DFT results

| formula | space group | case | theory | remark | result |
|---|---|---|---|---|---|
| RbPdF₆ | R3̄m | (112̄0) surface, 7.7 Å film | HSE03 | - | work function Φ 9.9 eV |
| WPt6In | P4/mmm | Ga substituting for In, 1 in 4 | HSE06 | - | energy of substitution 0.0 eV |
| FeCo₄Ge | C2/m | - | PBEsol+DMFT | - | largest lasting magnetic moment of any d shell in the paramagnetic regime 1.512 μ_B; largest instantaneous d-shell magnetic moment 2.212 μ_B; quasiparticle mass enhancement 2.284 |
| Fe₃RuCoNi₂ | Amm2 | - | PBEsol | - | net spin moment 1.6 μ_B/atom |
| Co₂PtNi₂ | - | (110) slab, about 7 Å thick (on the ordered crystal's own axes) | PBEsol | - | electronic DOS in a window of about ±0.2 eV centered on the Fermi energy 1.318 states/eV per atom; spin polarisation in the vicinity of the Fermi level -64.29 %; largest local magnetic moment (spin contribution) 1.887 μ_B |
| TiMoSe4 | C2/m | sheet, 1 layer | HSE06+D3(BJ) | - | computed bandgap 0.0 eV |
| YV₂Al₄ | I4/mmm | (1 0 1) surface, 8.2 Å film | SOGGA | doubtful: it includes the strain energy of another functional's geometry | surface energy σ 2.0 J m-2 |
| Mo₅Ag | C2/m | - | PET-MAD-S 1.6 (machine-learned potential) | - | shear modulus (VRH average) 98.07 GPa; Young's modulus (Voigt–Reuss–Hill average) 253.3 GPa; Poisson's ratio (Hill) 0.292; longitudinal sound velocity vl (polycrystalline) 5.714 km s⁻¹; transverse wave speed cT in a polycrystalline solid 3.099 km s⁻¹; Debye temperature ΘD from the average sound velocity 409.2 K |
| AlInB₄SbAs₅ | Cm | - | r2SCAN | - | volume per atom 18 Å³ per atom |
| PtCoCu2 | I-4m2 | - | PBEsol | - | net spin moment 0.5 μ_B/atom |
| ordered MoSe₀.₅S₁.₅ | Pm | isolated sheet, 3 layers | r2SCAN+rVV10 | doubtful | VBM depth below vacuum 5.9 eV |
| In₅Te₂Se₂S | R3m | P atom occupying a S lattice site, 1 in 4 | LDA | - | electronic DOS in a window of about ±0.4 eV centered on the Fermi energy 0.404 states/eV per atom |
| GaAl7P4As4 | P1 | neutral As-on-P antisite (site 3 of 4), 32-atom cell, from the pure elements | vdW-DF3-opt2 | doubtful: it includes the strain energy of another functional's geometry | formation energy 0.2 eV |
| RhCu | I4₁/amd | - | rVV10 | - | electronic DOS in a window of about ±0.2 eV centered on the Fermi energy 1.345 states/eV per atom; average Fermi velocity 2.202 10⁵ m/s |
| Zr₇ScPb₈ | Cm | - | HSE06 | doubtful: it includes the strain energy of another functional's geometry | formation energy -0.2 eV atom⁻¹ |
| Al₄In₂N₅As | P1 | - | PBEsol | - | computed bandgap 1.0 eV |